Within r²SCAN-D4//ωB97X-D3(BJ), the gas-phase dissociative electron attachment e⁻ + Cu(OH)(dmap) → Cu(dmap) + OH⁻ (dmap: 1-dimethylamino-2-propoxo) (remark: not checked against measurements) is found to have a 0 K thermochemical limit for the reaction of 2.03 eV. Within ωB97M-V//ωB97X-D3(BJ), electron-impact cracking of MoClI gas to MoCl⁺ + I + 2e⁻ (remark: not checked against measurements; includes a large, rough spin-orbit shift) is found to have a 0 K thermochemical limit for the reaction of 10.56 eV. the gas-phase dissociative electron attachment e⁻ + Ta(NtBu)H3 → Ta(NtBu)H2 + H⁻ was studied in CCSD(T)//ωB97X-D3(BJ) (remark: not checked against measurements), where its 0 K thermochemical limit for the reaction equals 2.71 eV. Within B2GP-PLYP-D3(BJ)//ωB97X-D3(BJ), the gas-phase dissociative electron attachment e⁻ + AlMe2(NEt2) → AlMe2⁻ + NEt2 (remark: not checked against measurements) is found to have a 0 K thermochemical limit for the reaction of 3.24 eV.